Compound & Space group & System & Method & Remark & Emission linewidth at 0 K for hole capture by the -1 charge state [eV] \\
\hline
monoclinic hafnium oxide & No. 14 & C$_{\mathrm{i}}$, net spin 0 μB at charge 0 and 1 μB at charge -1, in a metastable form at charge 0 & hybrid DFT (HSE06) & one charge is never the lowest (negative U); the host also self-traps holes; such values missed their lab check & 0.58 \\